Formula  Case  Method  Remark  Infrared band strength per cell, summed over the two in-plane axes [km/mol]
amorphous SiO2 with 4.1 OH/nm²  band of the Si-O stretch of O bonded to Hf and Si (mixed with the Hf-O stretch of O bonded to Hf and Si; one mode per cell) at the reacting site before the step O-H* + O-HfI3* → (O)2HfI2* + HI (earlier: HfI4 binds at O-H and loses I as HI), 1.5 nm² cell  PBEsol  not checked against measurements; one small patch, and a learned potential made the glass; rough, from few k-points  600